Simulation summary

Calculations on the decomposition of adsorbed RhCl to Rh and Cl adatoms on Rh(211) precovered with 7.5 × 10¹⁴ O atoms/cm² (1.07 nm² surface supercell) with optB88-vdW//rev-vdW-DF2 (remark: this method puts whole depositions too far uphill; the layer rearranges into a higher form than its reference, and a lower one may exist) yield a ΔE$_{rxn}$ (species adsorbed separately) of 0.38 eV.
With LAK on r²SCAN geometries, we obtain for an In atom (bonded to 5 O; 3.80 Å from the defect) at an O vacancy holding one H (charge -1; as H on metal; the missing O was bonded to 1 In, 1 Ga and 2 Zn; nearest metals Ga at 1.7 Å, Zn at 1.9 Å, In at 2.4 Å, Zn at 2.5 Å and Ga at 3.5 Å) in amorphous InGaZnO4 (cooled at 3 K/ps) (remark: such values missed their lab check, which had only other elements; a learned potential made the glass; it may ionize in a larger cell; metals trap two of the electrons, and in HSE06 such forms are almost never as stable as charge +1) a ¹¹⁵In nuclear quadrupole coupling constant (C_Q) of -226 MHz.
Calculations on the reaction H2S(g) → SH* + H* (dissociative adsorption) at two neighbouring rebonded atoms at a step's foot (bare Si and bare Si) on otherwise H-covered Si(001)-2×1 with rebonded SB steps (4.73 nm² cell) with HSE06-D3(BJ)//r²SCAN+rVV10 (remark: r2SCAN+rVV10 missed its lab check on barriers; a lower path may exist; the saddle may be that of another motion) yield an activation barrier from the adsorbed state of 0.02 eV, an E$_{TS}$ relative to separated reactants of -0.66 eV and a reverse activation energy of 2.25 eV.
With r2SCAN, we obtain for a near-interfacial regular In-O bond in model 2 of the amorphous SiO$_2$/InGaZnO$_4$ stack, both layers being amorphous (0.4 Å into the amorphous SiO2 from interface 1, total charge 0, reaction: In-O + H2O → In-OH + H-O) (remark: one path at one site in one model; the bonds that change differ from those named; an end point may not be fully relaxed; the start differs between HSE06 and r2SCAN; not checked against measurements) an energy of the initial state with respect to the neutral site plus free H$_2$O of 0.26 eV.
Calculations on dissociation of adsorbed Si$_2$H$_6$ into 2 adsorbed SiH$_3$ on the Co/Si-terminated CoSi(100) surface with r²SCAN+rVV10//rev-vdW-DF2 (remark: the same calculation in rev-vdW-DF2 missed its lab check; it probably has a faster way to split; the slab's lower magnetic state isn't used) yield an activation energy from the adsorbed reactant of 0.61 eV and a transition-state energy referenced to the vapour-phase reactant of -2.06 eV.
Calculations on the gas-phase EI fragmentation pathway OCH$_2$CF$_3$ + e⁻ → CF$_3$CHO + H⁺ + 2e⁻ (parent molecule: 2,2,2-trifluoroethoxyl radical) with PBE0-D3(BJ)//ωB97X-D3(BJ) (remark: not checked against measurements) yield a thermodynamic threshold (T = 0 K) of 14.79 eV.
Calculations on the gas-phase oxidative addition Pt(CH3)2(CO) + H2 → PtH2(CH3)2(CO) with transition-state theory with Eckart tunneling on CCSD(T)//ωB97X-D3(BJ) (remark: the same calculation in ωB97M-V missed its lab check on rates; needs a change of spin, so may be far slower; may be far slower at low pressure; a path in another spin may be far faster; strong spin-orbit coupling is left out; its basis overbinds saddles with such heavy atoms, so the barrier is probably too low) yield a common logarithm of the limiting high-pressure second-order rate constant in cm³/(molecule·s) at 100 °C via the triplet pathway of -39.4, a common logarithm of the limiting high-pressure second-order rate constant in cm³/(molecule·s) at 200 °C via the triplet pathway of -33.5, a common logarithm of the limiting high-pressure second-order rate constant in cm³/(molecule·s) at 300 °C via the triplet pathway of -29.5 and a common logarithm of the limiting high-pressure second-order rate constant in cm³/(molecule·s) at 400 °C via the triplet pathway of -26.8.
With harmonic transition-state theory on optB88-vdW//rev-vdW-DF2, we obtain for the elementary step Al(C$_2$H$_5$)$_3$* → Al(C$_2$H$_5$)$_2$* + C$_2$H$_5$* over the Al termination of RuAl(100) covered by an additional 14.9 Al atoms per nm² (1.07 nm² surface supercell) (remark: the same calculation in rev-vdW-DF2 missed its lab check on clean surfaces' barriers; an adsorbed state may be short-lived; the layer is metastable; no saddle, as the path falls straight to the products; may be too fast, as any rise to the separated fragments isn't counted) a log10 k$_f$(200 °C) in s⁻¹ of 12.7, a log10 k$_f$(300 °C) in s⁻¹ of 12.6 and a log10 k$_f$(400 °C) in s⁻¹ of 12.6.
Calculations on a C atom (in C4H9O; bonded to 2 H and 2 C; one of 2 alike) of reacted butanal (turned into C4H9O (with H from the slab, on Ru)) on Ru(0001) slab with H adatoms in threefold fcc sites at full monolayer coverage (adsorbed at an areal density of 0.99/nm²) with r²SCAN on r²SCAN+rVV10 geometries (remark: other products may be lower; the hole is probably overscreened in this small cell) yield an atoms-in-molecules (AIM) charge on C with the core vacancy present and its charge counted of -1.06 e and a ΔN$_{Bader}$ of the adsorbate (core-hole state minus ground state, overestimates charge transfer) of 0.26.
Calculations on the antipolar Pbca phase of Hf$_{0.5}$Zr$_{0.5}$O$_2$ with La and Ta substituted on 6.25% and 6.25% of the cation sites, respectively (stress-free, Hf$_{14}$Zr$_{14}$La$_2$Ta$_2$O$_{64}$ SQS supercell, one configuration) with r²SCAN+rVV10 yield a Ta effective coordination number of 6.8, a d$_{mean}$(Ta), bond length of 2.053 Å, an O effective coordination number of 3.3 and a d$_{mean}$(O), bond length of 2.140 Å.
Calculations on an O vacancy near the interface of amorphous Al$_2$O$_3$ on the (001) surface of bixbyite In$_2$O$_3$ (2.4 Å into the bixbyite In2O3 from interface 1, at a site bonded to 4 In) with HSE06 (remark: one site in one model) yield a net spin magnetic moment in charge state 0 of 0.00 μB and a d(In–In), shortest across the vacancy in the 0 charge state of 3.19 Å.
With r2SCAN, we obtain for In migration by the interstitial mechanism in α-Al2O3 in R-3c (path: the lowest for long-range travel along one line, charge +1) (remark: a rival form or path lies close; not checked against measurements) an energy barrier to migration with the cell volume changed hydrostatically by -1.5% of 1.646 eV, an energy barrier to migration with the cell volume changed hydrostatically by +1.5% of 1.520 eV, a hopping barrier for (001) biaxial strain of -2% of 2.253 eV, a hopping barrier for (001) biaxial strain of +2% of 0.954 eV, an activation energy for migration in the most favorable orientation, uniaxially stressed along [100] to -1% strain of 1.624 eV and an activation energy for migration in the most favorable orientation, uniaxially stressed along [100] to +1% strain of 1.440 eV.
Calculations on an O atom (neighbours Ga at 1.84 Å (which has 4 O), In at 2.09 Å (6 O), In at 2.13 Å (5 O); 2.52 Å from the defect) at an O vacancy holding one H (charge +1; as H on metal; the missing O was bonded to 1 In and 2 Ga; nearest metals Ga at 1.7 Å, In at 2.2 Å, Ga at 2.4 Å, Ga at 2.7 Å and Ga at 3.5 Å) in amorphous InGaO_x (In/Ga = 3/1) with r2SCAN (remark: not checked against measurements; a learned potential made the glass; without the cell's charged background, about 0.2 eV higher per unit of positive charge; with the core hole its sign may differ) yield an initial-state chemical shift of the O 1s binding energy from its mean in the defect-free film of -0.64 eV and an initial-state ΔBE(O 1s) vs. the same atom without the defect of 0.36 eV.
Calculations on the etch step *Ga + *OH + HI(g) → *Ga-I + H2O(g) (HI turning OH into H2O) on GaAs(110), with one OH on each top Ga and one H on each top As (1.35 nm² cell) with HSE06-D3(BJ)//r²SCAN+rVV10 (remark: not checked against measurements; the surface is metastable, as it has a lower form) yield a reaction energy from the separated reactants to the separated products of -1.28 eV, a final-state energy before desorption, relative to the separated reactants of -1.79 eV and an E$_{des}$ of the gaseous product of 0.51 eV.
Calculations on aqueous [SbCl2(OH)(H2O)] (seesaw, singlet) with B3LYP-D4/C-PCM with no outer waters yield an O–H bond length for the most positively charged H of 0.972 Å, a zero-point energy of 100.8 kJ mol⁻¹ and a coordination number of the Sb center of 4.
With LDA on r²SCAN+rVV10 geometries, we obtain for a free-standing (110) film of 6 cation layers cut from tetragonal (P42/nmc) HfO2 (indexed on a 3.6 × 3.6 × 5.2 Å cell, with 3 H2O taken up on each face per 26 Å² cell) (remark: not checked against measurements) an energy with respect to the bulk monoclinic (P21/c) phase and isolated H$_2$O at 0 K of -204.9 meV per cation and an E$_{rel}$ of the parent crystal (reference: bulk monoclinic P21/c) of 114.6 meV per cation.
Calculations on the reaction [C2H3O2]* + Ru(tmm)(CO)3 → [C2H3O2]Ru(tmm)(CO)2* + CO (Ru(tmm)(CO)3 = tricarbonyl(trimethylenemethane)ruthenium) at a full inhibitor layer of acetic acid (bound by AcOH + OH* → C2H3O2* + H2O; 5.6 per nm²) on Cu$_2$O(100) model of the Cu native oxide, with 5.6 bridging OH sites per nm² (1.43 nm² surface unit cell) with r²SCAN+rVV10 (remark: not checked against measurements; the separated products may be too high) yield a reaction energy from the separated reactants to the separated products of 1.11 eV.
Calculations on the reaction [C2H2N3]* + Hf(NMe2)4 → NMe2* + [C2H2N3]Hf(NMe2)3 (Hf(NMe2)4 = tetrakis(dimethylamido)hafnium) at a full inhibitor layer of 1,2,4-triazole (bound by triazole + OH* → C2H2N3* + H2O; 3.4 per nm²), less one molecule per cell, on amorphous SiO2 with 4.1 OH per nm² (1.45 nm² cell) with optB88-vdW//r²SCAN+rVV10 (remark: not checked against measurements; one patch of a glass that a learned potential made; the slab has a lower form) yield an E$_{TS}$ relative to the separated reactants of -1.03 eV, an E$_a$ from the adsorbed state of 0.31 eV, an energy change of reaction from isolated reactants to adsorbed products of -2.19 eV and a reaction energy from the separated reactants to the separated products of -0.75 eV.
Calculations on the gas-phase DEA reaction CO(OH)$_2$ + e⁻ → C(OH)$_2$ + O⁻ (parent molecule: carbonic acid) with r²SCAN-D4//ωB97X-D3(BJ) (remark: not checked against measurements) yield a thermodynamic threshold (T = 0 K) of 5.41 eV.
Calculations on cleavage of the ZrF$_2$(NH$_2$)–F bond in gas-phase ZrF$_3$(NH$_2$) with PBE0-D3(BJ)//ωB97X-D3(BJ) (remark: not checked against measurements) yield a bond strength (BDE, 0 K) of 6.52 eV.
With HSE06 on r²SCAN geometries, we obtain for an In atom (bonded to 5 O and 1 H; to 5 O without the defect; 2.23 Å from the defect) at an O vacancy holding two H (charge +2; as one H on metal and a hydroxyl; the missing O was bonded to 2 In and 1 Ga; nearest metals Ga at 1.9 Å, In at 2.1 Å, In at 2.2 Å, Ga at 3.2 Å and Ga at 3.2 Å) in amorphous mixed oxide of indium, gallium and zinc in the atomic proportions 1:3:2 (remark: such values missed their lab check, which had only other elements; a learned potential made the glass) a ¹¹⁵In nuclear quadrupole coupling constant (C_Q) of 401 MHz.
Calculations on an isolated pair of neutral Rb and In atoms (lowest electronic state found, relative to the separate atoms) with scalar-relativistic PBE0 (remark: not checked against measurements) yield an interaction energy at a separation of 0.7 Å of 915.8 eV, an interaction energy at a separation of 0.8 Å of 557.5 eV, an interaction energy at a separation of 0.9 Å of 342.6 eV, an interaction energy at a separation of 1 Å of 217.5 eV, an interaction energy at a separation of 1.1 Å of 142.9 eV and an interaction energy at a separation of 1.2 Å of 96.57 eV.
Calculations on the gas-phase dissociative electron attachment e⁻ + SiCl3(OPh) → SiCl3 + OPh⁻ with B2GP-PLYP-D3(BJ)//ωB97X-D3(BJ) (remark: not checked against measurements) yield a thermodynamic threshold (T = 0 K) of 1.98 eV.
With r2SCAN, we obtain for polar orthorhombic (Pca21) Hf0.5Zr0.5O2 with In on 18.8% of the cation sites and compensating vacancies on 4.69% of the O sites (stress-free, one quasi-random Hf13Zr13In6O61 cell) (remark: not checked against measurements; the polar phase is strongly distorted; a more distorted form of the stress-free polar phase is lower) an ε$_∞$ (mean) of 4.76.